Calculated properties

formula & symmetry & method & result \\
\hline
BaSr2Pt9 & R-3m & r2SCAN meta-GGA & R(450 nm) 55 %; R(550 nm) 61 %; R(633 nm) 61 %; R(650 nm) 61 % \\
K2TiSi6O15 & P-1 & r2SCAN meta-GGA & elastic modulus c44 42.8 GPa; elastic modulus c55 28.2 GPa; elastic modulus c66 69.3 GPa; elastic modulus c14 8.5 GPa; elastic modulus c15 -1.2 GPa; elastic modulus c16 -18.5 GPa \\